Computed values

According to GFN1-xTB (tight binding), 4H-silicon carbide (initialized in the P63mc phase) has an energy relative to the P3m1 phase of 3.31 meV/atom.
According to PBEsol, CdHgSe2 (P-4m2) has an energy relative to the P3m1 phase of -1.63 meV/atom.
According to r2SCAN, Zn$_{2}$SSe (P$\bar{4}$m2, No. 115) (remark: doubtful: it includes the strain energy of another functional's geometry) has an energy relative to the P3m1 phase of -3.82 meV/atom.
At the PBEsol level, chalcopyrite zinc tin arsenide (I$\bar{4}$2d, No. 122) (remark: doubtful: it includes the strain energy of another functional's geometry) shows an energy relative to the P3m1 phase of -47.62 meV/atom.
According to WC, CuPt-ordered InGaAs$_{2}$ has an energy relative to the P3m1 phase of -10.86 meV/atom.
At the PBE level, wurtzite SiGe (remark: doubtful: it includes the strain energy of another functional's geometry) shows an energy relative to the P3m1 phase of 15.32 meV/atom.
At the WC level, LiSbS2 (I41/amd) shows an energy relative to the P3m1 phase of -126.5 meV/atom.
According to PBE+D3(BJ), NaSbTe2 (R-3m) has an energy relative to the P3m1 phase of -202.5 meV/atom.
According to PBEsol, CdZnSe$_{2}$ (R3m, No. 160) has an energy relative to the P3m1 phase of -3.01 meV/atom.
At the PET-OMAD-S (machine-learned potential) level, InAlN$_{2}$ (Pna2$_{1}$, No. 33) shows an energy relative to the P3m1 phase of -103.1 meV/atom.
At the PET-OMat-S (machine-learned potential) level, zinc sulfide (ZnS) (P6$_{3}$/mmc, No. 194) shows an energy relative to the P3m1 phase of 343.2 meV/atom.
At the EAM (force field) level, TiTa (R$\bar{3}$m, No. 166) shows an energy relative to the P3m1 phase of 31.71 meV/atom.
At the r2SCAN level, Mg$_{3}$ZnO$_{4}$ (P4/mmm, No. 123) shows an energy relative to the P3m1 phase of -76.59 meV/atom.
At the PBE+D3 level, CuPt-ordered In$_{2}$PAs (R3m, No. 160) shows an energy relative to the P3m1 phase of -7.78 meV/atom.
According to SevenNet-0 (machine-learned potential), lithium aluminate (LiAlO$_{2}$) (R3m, No. 160) has an energy relative to the P3m1 phase of -132.2 meV/atom.